Simulation summary

Formula; Symmetry; Case; Functional; Result
hexagonal LuNi5; P6/mmm; -; DFT (r2SCAN); bulk elastic modulus 172 GPa
LiMoO2; Fd-3m; -; r²SCAN+U+rVV10; ρ_calc 5.27 g/cm³
tetragonal LaTiGe; P4/nmm; -; DFT (r2SCAN); "maximum local magnetic moment 0.81 μB; abs((N_↑ − N_↓)/(N_↑ + N_↓)) at EF 21 %"
hexagonal SnSeS; P6_3mc; -; r²SCAN+rVV10; heat of formation -0.47 eV/atom
tetragonal TlInTe2; I4/mcm; -; hybrid DFT (HSE06); magnetic moment per atom 0.00 μB/atom
tetragonal K2BaBr6; P4/mmm; no spin; DFT (r2SCAN); "ρ_calc 3.21 g/cm³; E_coh per atom 2.93 eV/atom"
tetragonal EuCo2Si2; I4/mmm; -; DFT (r2SCAN); "modulus of elasticity in shear 88 GPa; elastic modulus (E) 209 GPa"
orthorhombic La2YGe6; Cmmm; -; DFT (r2SCAN); "ρ_calc 6.37 g/cm³; energy relative to competing phases 70 meV per atom; E_coh per atom 4.59 eV/atom; electronic DOS g(EF) 0.33 per eV per atom"
monoclinic (H2O2)(Br2); P2_1/c; -; r²SCAN+rVV10; magnetic moment per atom 0.00 μB/atom
monoclinic ScWO4; P2_1; -; r²SCAN+U; heat of formation -2.88 eV/atom
orthorhombic NiIr5Si2; Fmm2; -; DFT (r2SCAN); heat of formation -0.37 eV/atom
Tl6SnI10; P-31m; -; r²SCAN+rVV10; magnetic moment per atom 0.00 μB/atom